Calculated properties

[DFT (r2SCAN)] H at an interstitial site in amorphous Ga-Zn oxide (Ga:Zn = 5:1 at. ratio), total charge -1, hydroxyl O with neighbours Ga (1.91 Å) and Zn (1.91 Å), 1.81 Å between H and the next O (remark: a learned potential made the glass; this method's wavenumbers just missed their lab check): harmonic O-H stretch wavenumber = 3478 cm-1, O-H bond length = 0.977 Å, Bader charge of H = 0.61 e
[DFT (r2SCAN)] interstitial H in amorphous In-Ga-Zn oxide (In:Ga:Zn = 2:1:3), charge -1, as a hydroxyl whose O is bonded to In at 2.16 Å, Zn at 2.21 Å, In at 2.27 Å, with the next O 1.76 Å from H (remark: a learned potential made the glass; this method's wavenumbers just missed their lab check): harmonic O-H stretch wavenumber = 3158 cm-1, O-H bond length = 0.993 Å, Bader charge of H = 0.61 e
[DFT (r2SCAN)] H at an interstitial site in amorphous In-Zn oxide (In:Zn = 1:1 at. ratio), charge +1, hydroxyl O bonded to In at 2.15, 2.18 and 2.54 Å, next O at 1.68 Å from H (remark: a learned potential made the glass; this method's wavenumbers just missed their lab check): harmonic O-H stretch wavenumber = 3127 cm-1, O-H bond length = 0.993 Å, Bader charge of H = 0.62 e
[DFT (r2SCAN)] interstitial H in amorphous In-Ga-Zn oxide (In:Ga:Zn = 2:3:1), charge +1, as a hydroxyl whose O is bonded to Ga at 1.91 Å, In at 2.25 Å, Zn at 2.45 Å, with the next O 1.8 Å from H (remark: a learned potential made the glass; this method's wavenumbers just missed their lab check): harmonic O-H stretch wavenumber = 3368 cm-1, O-H bond length = 0.982 Å, Bader charge of H = 0.61 e
[DFT (r2SCAN)] H_i in a-InGaZnO4, total charge -1, hydroxyl O with neighbours Zn (1.97 Å) and Ga (2.01 Å), 1.87 Å between H and the next O (remark: a learned potential made the glass; this method's wavenumbers just missed their lab check): harmonic O-H stretch wavenumber = 3456 cm-1, O-H bond length = 0.980 Å, Bader charge of H = 0.61 e
[DFT (r2SCAN)] interstitial H in amorphous In-Ga oxide (In:Ga = 1:2), charge -1, as a hydroxyl whose O is bonded to Ga at 1.91 Å, In at 2.25 Å, In at 2.61 Å, with the next O 1.87 Å from H (remark: a learned potential made the glass; this method's wavenumbers just missed their lab check): harmonic O-H stretch wavenumber = 3338 cm-1, O-H bond length = 0.986 Å, Bader charge of H = 0.62 e
[DFT (r2SCAN)] H at an interstitial site in amorphous Ga-Zn oxide (Ga:Zn = 1:1 at. ratio), total charge +1, hydroxyl O with neighbours Ga (1.83 Å) and Zn (2.00 Å), 1.46 Å between H and the next O (remark: a learned potential made the glass; this method's wavenumbers just missed their lab check): harmonic O-H stretch wavenumber = 2374 cm-1, O-H bond length = 1.035 Å, Bader charge of H = 0.62 e
[DFT (r2SCAN)] H interstitial in 3:2:1 (In:Ga:Zn) amorphous In-Ga-Zn oxide, q = +1, hydroxyl site: O coordinated by Ga (1.92 Å), In (2.17 Å), In (2.46 Å), next O 1.69 Å away from H (remark: a learned potential made the glass; this method's wavenumbers just missed their lab check): harmonic O-H stretch wavenumber = 3064 cm-1, O-H bond length = 0.998 Å, Bader charge of H = 0.63 e
[DFT (r2SCAN)] H at an interstitial site in amorphous Ga-Zn oxide (Ga:Zn = 1:2 at. ratio), total charge +1, hydroxyl O with neighbours Ga (1.91 Å) and Zn (2.02 Å), 1.89 Å between H and the next O (remark: a learned potential made the glass; this method's wavenumbers just missed their lab check): harmonic O-H stretch wavenumber = 3361 cm-1, O-H bond length = 0.984 Å, Bader charge of H = 0.61 e
[DFT (r2SCAN)] H interstitial in 2:2:1 (In:Ga:Zn) amorphous In-Ga-Zn oxide, charge -1, hydroxyl O bonded to In at 2.17, 2.30 and 2.52 Å, next O at 1.65 Å from H (remark: a learned potential made the glass; this method's wavenumbers just missed their lab check): harmonic O-H stretch wavenumber = 3135 cm-1, O-H bond length = 0.992 Å, Bader charge of H = 0.62 e
[DFT (r2SCAN)] H at an interstitial site in amorphous In-Zn oxide (In:Zn = 5:1 at. ratio), charge -1, hydroxyl O bonded to In at 2.28, 2.29 and 2.45 Å, next O at 1.64 Å from H (remark: a learned potential made the glass; this method's wavenumbers just missed their lab check): harmonic O-H stretch wavenumber = 3094 cm-1, O-H bond length = 0.996 Å, Bader charge of H = 0.61 e
[DFT (r2SCAN)] H interstitial in 4:1:1 (In:Ga:Zn) amorphous In-Ga-Zn oxide, charge -1, hydroxyl O bonded to In at 2.13, 2.37 and 2.45 Å, next O at 1.79 Å from H (remark: a learned potential made the glass; this method's wavenumbers just missed their lab check): harmonic O-H stretch wavenumber = 3418 cm-1, O-H bond length = 0.980 Å, Bader charge of H = 0.57 e